SrHfO3 in Cmcm, +3% biaxial strain in the (010) plane, other dimensions held / r²SCAN / lowest Γ-point phonon frequency excluding acoustic modes (imaginary reported as negative) -78.86 cm-1 / orientationally averaged electronic relative permittivity ε$_{r}$,∞ 4.068 / zero-frequency electronic refractive index (directional average) 2.017
MoPdNi2Ge2 in P4mm, -0.5% uniaxial strain along [001] / r²SCAN / lowest Γ-point phonon frequency excluding acoustic modes (imaginary reported as negative) 97.68 cm-1
BaMoAsO6 in P312 / GGA-PBEsol (remark: doubtful) / lowest Γ-point phonon frequency excluding acoustic modes (imaginary reported as negative) 85.68 cm-1
Sr$_{2}$Cu$_{2}$CdO$_{2}$Se$_{2}$ in I4/mmm / r²SCAN / lowest Γ-point phonon frequency excluding acoustic modes (imaginary reported as negative) -26.56 cm-1
ScSbO$_{4}$ in C2/m / SevenNet-l3i5 (machine-learned potential) / lowest Γ-point phonon frequency excluding acoustic modes (imaginary reported as negative) 96.15 cm-1
ZnTlAlSe3Te in P1, -1.5% biaxial strain in the (001) plane / HSE / lowest Γ-point phonon frequency excluding acoustic modes (imaginary reported as negative) 57.33 cm-1
RuRh$_{3}$ in P4/mmm / GGA-PBEsol / lowest Γ-point phonon frequency excluding acoustic modes (imaginary reported as negative) 147.0 cm-1 / phonon-limited in-plane resistivity ρ$_{ab}$ at 300 K 6.665 μΩ cm / phonon-limited resistivity along the c axis at 300 K 7.537 μΩ cm / electron-phonon coupling strength λ 0.466 / 300 K electron mean free path 6.229 nm
La$_{3}$In$_{2}$Ga in P$\bar{3}$m1 / PET-MAD-S 1.6 (machine-learned potential) / lowest Γ-point phonon frequency excluding acoustic modes (imaginary reported as negative) 18.52 cm-1